Cd3SeTe2 (space group Cm), Cm atomic arrangement with 44% mixed pairs / DFT (PBEsol) / total energy with respect to the Cm configuration with 39% unlike-atom pairs 3.162 meV atom⁻¹
cubic K3Sb / optB88-vdW / min. optical phonon freq. at Γ (imag. as negative) 66.41 cm-1